Calculated properties

formula; space group; case; functional; ionization energy [eV]
Lu2CAt2; P-3m1; 2D form, 1L; rVV10; 4.37
Cd2ZnSe3 (11-20) surface; P3m1; 6.3 Å thick film; PBEsol+D3; 5.69